Computed values

At the HSE06 level, GeP2 [#205] (under an applied pressure of 16 GPa) shows a lowest zone-center optical phonon frequency (negative if imaginary) of 102.1 cm^-1.